[AM05] tetragonal Mg₂TiO₄ (remark: doubtful): reciprocal of the direction-averaged inverse hole effective mass = 1.570 mₑ